First-principles data

With r2SCAN+rVV10, we obtain for triclinic C12H9ClMnN8 (P-1) an n-type DOS effective mass of 7.4 m₀, an effective conduction band density of states (300 K) of 5e+20 per cm³, an energy distance to the next-lowest conduction band with the same spin orientation of 0.00 eV, a hole DOS effective mass of 16 m₀, a NV (300 K) of 1.6e+21 per cm³ and a spacing between the uppermost valence band and the next one of like spin of 0.00 eV.

With r2SCAN+rVV10, we obtain for Sr2CeThP4 (P2/m) an n-type DOS effective mass of 11 m₀, an effective conduction band density of states (300 K) of 8.6e+20 per cm³, a spacing of the two lowest CBs of 0.01 eV, a mh* of 0.87 m₀, a hole DOS effective mass of 1.3 m₀ and a NV (300 K) of 3.9e+19 per cm³.

Calculations on rhombohedral Mg2AsI (R-3m) with r2SCAN+rVV10 yield an n-type DOS effective mass of 0.60 m₀, an effective conduction band density of states (300 K) of 1.2e+19 per cm³, a spacing of the two lowest CBs of 1.68 eV, a mh* of 0.68 m₀, a hole DOS effective mass of 2.1 m₀ and a NV (300 K) of 7.6e+19 per cm³.

With r²SCAN, we obtain for BaAl2P2 (P21/m) an n-type DOS effective mass of 0.65 m₀, an effective conduction band density of states (300 K) of 1.3e+19 per cm³, a spacing of the two lowest CBs of 0.36 eV, a mh* of 1.1 m₀, a hole DOS effective mass of 1.8 m₀ and a NV (300 K) of 6.3e+19 per cm³.

With r2SCAN+U+rVV10, we obtain for rhombohedral CdMn3Cl8 (R-3m) an n-type DOS effective mass of 0.66 m₀, an effective conduction band density of states (300 K) of 1.3e+19 per cm³, an energy distance to the next-lowest conduction band with the same spin orientation of 0.32 eV, a mh* of 3.8 m₀, a hole DOS effective mass of 7.1 m₀ and a NV (300 K) of 4.8e+20 per cm³.

With r²SCAN, we obtain for monoclinic CaAl2TiO6 (C2/c) an n-type DOS effective mass of 14 m₀, an effective conduction band density of states (300 K) of 1.3e+21 per cm³, a spacing of the two lowest CBs of 0.00 eV, a mh* of 10 m₀, a hole DOS effective mass of 12 m₀ and a NV (300 K) of 1e+21 per cm³.

With r²SCAN, we obtain for trigonal Y6MgSi2Se14 (P3) an n-type DOS effective mass of 1.3 m₀, an effective conduction band density of states (300 K) of 3.7e+19 per cm³, a spacing of the two lowest CBs of 0.28 eV, a mh* of 2.1 m₀, a hole DOS effective mass of 3.1 m₀ and a NV (300 K) of 1.4e+20 per cm³.

Calculations on rhombohedral AlTe (R-3m) with r2SCAN+rVV10 yield an n-type DOS effective mass of 1.4 m₀, an effective conduction band density of states (300 K) of 4.1e+19 per cm³, a spacing of the two lowest CBs of 0.44 eV, a mh* of 0.40 m₀, a hole DOS effective mass of 0.66 m₀ and a NV (300 K) of 1.3e+19 per cm³.

With r2SCAN+rVV10, we obtain for TlV3O6(SeO3)2 (P63) an n-type DOS effective mass of 16 m₀, an effective conduction band density of states (300 K) of 1.7e+21 per cm³, a spacing of the two lowest CBs of 0.00 eV, a mh* of 3.8 m₀, a hole DOS effective mass of 12 m₀ and a NV (300 K) of 1e+21 per cm³.

Calculations on rhombohedral Tl2CaCoF6 (R-3m) with r2SCAN+U yield an n-type DOS effective mass of 0.76 m₀, an effective conduction band density of states (300 K) of 1.7e+19 per cm³, an energy distance to the next-lowest conduction band with the same spin orientation of 0.41 eV, an energy distance to the bottom of the conduction band of opposite spin of 0.04 eV, a mh* of 28 m₀ and a hole DOS effective mass of 26 m₀.

Calculations on rhombohedral NiCr3(OH)6Cl2 (R-3m) with r2SCAN+U yield an n-type DOS effective mass of 5.9 m₀, an effective conduction band density of states (300 K) of 3.6e+20 per cm³, an energy distance to the next-lowest conduction band with the same spin orientation of 0.03 eV, an energy distance to the bottom of the conduction band of opposite spin of 0.32 eV, a mh* of 16 m₀ and a hole DOS effective mass of 20 m₀.

Calculations on Tl2YPuS4 (P2/m) with r2SCAN+rVV10 yield an n-type DOS effective mass of 12 m₀, an effective conduction band density of states (300 K) of 1.1e+21 per cm³, an energy distance to the next-lowest conduction band with the same spin orientation of 0.01 eV, a hole DOS effective mass of 16 m₀, a NV (300 K) of 1.6e+21 per cm³ and a spacing between the uppermost valence band and the next one of like spin of 0.13 eV.

With r²SCAN, we obtain for monoclinic K3AgPb2O6 (C2/m) an n-type DOS effective mass of 0.39 m₀, an effective conduction band density of states (300 K) of 6.1e+18 per cm³, a spacing of the two lowest CBs of 2.49 eV, a mh* of 3.8 m₀, a hole DOS effective mass of 5.6 m₀ and a NV (300 K) of 3.3e+20 per cm³.

Calculations on triclinic CrW3(PO4)6 (P1) with r2SCAN+U yield an n-type DOS effective mass of 3.9 m₀, an effective conduction band density of states (300 K) of 2e+20 per cm³, an energy distance to the next-lowest conduction band with the same spin orientation of 0.07 eV, an energy distance to the bottom of the conduction band of opposite spin of 0.50 eV, a mh* of 17 m₀ and a hole DOS effective mass of 6.1 m₀.

Calculations on wurtzite-stannite Cu2MgSiS4 with r²SCAN yield an n-type DOS effective mass of 0.29 m₀, an effective conduction band density of states (300 K) of 3.9e+18 per cm³, a spacing of the two lowest CBs of 0.38 eV, a mh* of 1.3 m₀, a hole DOS effective mass of 1.6 m₀ and a NV (300 K) of 5.1e+19 per cm³.

Calculations on tetragonal LaGdCu2O2Te2 (P4mm) with r²SCAN yield an n-type DOS effective mass of 4.7 m₀, an effective conduction band density of states (300 K) of 2.5e+20 per cm³, an energy distance to the next-lowest conduction band with the same spin orientation of 0.00 eV, a mh* of 0.57 m₀, a hole DOS effective mass of 1.9 m₀ and a NV (300 K) of 6.6e+19 per cm³.

Calculations on rhombohedral Li3Tl3CdCl8 (R-3m) with r2SCAN+rVV10 yield an n-type DOS effective mass of 0.43 m₀, an effective conduction band density of states (300 K) of 7.1e+18 per cm³, a spacing of the two lowest CBs of 1.13 eV, a mh* of 0.92 m₀, a hole DOS effective mass of 1.6 m₀ and a NV (300 K) of 4.9e+19 per cm³.

Calculations on Am(BF4)2 (C2/m) with r²SCAN yield an n-type DOS effective mass of 0.45 m₀, an effective conduction band density of states (300 K) of 7.5e+18 per cm³, an energy distance to the next-lowest conduction band with the same spin orientation of 1.25 eV, an energy distance to the bottom of the conduction band of opposite spin of 0.75 eV, a hole DOS effective mass of 38 m₀ and a NV (300 K) of 5.9e+21 per cm³.

With r2SCAN+U, we obtain for triclinic BaFeBP2O9 (P-1) an n-type DOS effective mass of 26 m₀, an effective conduction band density of states (300 K) of 3.2e+21 per cm³, an energy distance to the next-lowest conduction band with the same spin orientation of 0.01 eV, a mh* of 28 m₀, a hole DOS effective mass of 15 m₀ and a NV (300 K) of 1.4e+21 per cm³.

Calculations on (C8H14N2)Cl2 (P-1) with r2SCAN+rVV10 yield an n-type DOS effective mass of 4.2 m₀, an effective conduction band density of states (300 K) of 2.2e+20 per cm³, a spacing of the two lowest CBs of 0.37 eV, a mh* of 2.5 m₀, a hole DOS effective mass of 2.6 m₀ and a NV (300 K) of 1.1e+20 per cm³.

With r²SCAN, we obtain for hexagonal NdP3O9·3H2O (P-6) an n-type DOS effective mass of 0.53 m₀, an effective conduction band density of states (300 K) of 9.7e+18 per cm³, a spacing of the two lowest CBs of 1.33 eV, a mh* of 14 m₀, a hole DOS effective mass of 21 m₀ and a NV (300 K) of 2.3e+21 per cm³.

Calculations on gamma-NaFeO2 with r2SCAN+U yield an n-type DOS effective mass of 7.7 m₀, an effective conduction band density of states (300 K) of 5.4e+20 per cm³, an energy distance to the next-lowest conduction band with the same spin orientation of 0.00 eV, a mh* of 3.8 m₀, a hole DOS effective mass of 9.1 m₀ and a NV (300 K) of 6.9e+20 per cm³.

Calculations on monoclinic Cs3EuF7 (Cm) with r²SCAN yield an n-type DOS effective mass of 12 m₀, an effective conduction band density of states (300 K) of 9.9e+20 per cm³, an energy distance to the next-lowest conduction band with the same spin orientation of 0.20 eV, an energy distance to the bottom of the conduction band of opposite spin of 3.82 eV, a mh* of 13 m₀ and a hole DOS effective mass of 9.7 m₀.

With r²SCAN, we obtain for CaIrO3-type MgGeO3 an n-type DOS effective mass of 0.32 m₀, an effective conduction band density of states (300 K) of 4.5e+18 per cm³, a spacing of the two lowest CBs of 2.87 eV, a mh* of 2.0 m₀, a hole DOS effective mass of 3.8 m₀ and a NV (300 K) of 1.8e+20 per cm³.

Calculations on orthorhombic Pb3O2Br2 (Pnma) with r2SCAN+rVV10 yield an n-type DOS effective mass of 0.97 m₀, an effective conduction band density of states (300 K) of 2.4e+19 per cm³, a spacing of the two lowest CBs of 0.00 eV, a mh* of 3.4 m₀, a hole DOS effective mass of 8.4 m₀ and a NV (300 K) of 6.1e+20 per cm³.

Calculations on monoclinic Fr2ThO3 (C2/m) with r²SCAN yield an n-type DOS effective mass of 0.36 m₀, an effective conduction band density of states (300 K) of 5.5e+18 per cm³, a spacing of the two lowest CBs of 1.29 eV, a mh* of 2.3 m₀, a hole DOS effective mass of 5.2 m₀ and a NV (300 K) of 3e+20 per cm³.

With r2SCAN+rVV10, we obtain for monoclinic Ga2Te2Se (Cc) an n-type DOS effective mass of 0.26 m₀, an effective conduction band density of states (300 K) of 3.3e+18 per cm³, a spacing of the two lowest CBs of 0.01 eV, a mh* of 0.78 m₀, a hole DOS effective mass of 1.6 m₀ and a NV (300 K) of 5e+19 per cm³.

Calculations on rhombohedral Fr2HfTe3O12 (R-3m) with r²SCAN yield an n-type DOS effective mass of 0.40 m₀, an effective conduction band density of states (300 K) of 6.4e+18 per cm³, a spacing of the two lowest CBs of 3.17 eV, a mh* of 2.9 m₀, a hole DOS effective mass of 8.4 m₀ and a NV (300 K) of 6.1e+20 per cm³.

Calculations on monoclinic K4IrO4 (C2/m) with r²SCAN yield an n-type DOS effective mass of 16 m₀, an effective conduction band density of states (300 K) of 1.6e+21 per cm³, an energy distance to the next-lowest conduction band with the same spin orientation of 0.00 eV, a mh* of 27 m₀, a hole DOS effective mass of 15 m₀ and a NV (300 K) of 1.4e+21 per cm³.

With r2SCAN+rVV10, we obtain for trigonal Rb2GeAs2Se6 (P-3) an n-type DOS effective mass of 0.79 m₀, an effective conduction band density of states (300 K) of 1.8e+19 per cm³, a spacing of the two lowest CBs of 1.42 eV, a mh* of 1.0 m₀, a hole DOS effective mass of 7.2 m₀ and a NV (300 K) of 4.9e+20 per cm³.

Calculations on La3Ag3Sb4 (I-43d) with r2SCAN+rVV10 yield an n-type DOS effective mass of 0.50 m₀, an effective conduction band density of states (300 K) of 9e+18 per cm³, a spacing of the two lowest CBs of 0.00 eV, a mh* of 1.0 m₀, a hole DOS effective mass of 5.0 m₀ and a NV (300 K) of 2.8e+20 per cm³.

Calculations on monoclinic K3TlNp2S6 (C2/m) with r2SCAN+rVV10 yield an n-type DOS effective mass of 13 m₀, an effective conduction band density of states (300 K) of 1.1e+21 per cm³, an energy distance to the next-lowest conduction band with the same spin orientation of 0.09 eV, a mh* of 2.1 m₀, a hole DOS effective mass of 2.8 m₀ and a NV (300 K) of 1.2e+20 per cm³.